Computed values

formula & space group & case & theory & result \\
\hline
ZnAlSiN₃ & I4̄2d, #122 & - & DD-RSH-CAM with spin-orbit coupling & computed band gap 5.25 eV \\
Pt2Cu & P-3m1 & - & RPA on RPBE's orbitals, for r2SCAN's lowest face & surface energy γ (RPA) 1.54 J m-2 \\
Zr9Al8C6 & P-3 & - & r²SCAN & formation energy per atom -0.62 eV per atom \\
lanthanum copper antimonide (LaCuSb₂) & P4/nmm, #129 & (102) slab & r²SCAN & work function 3.80 eV \\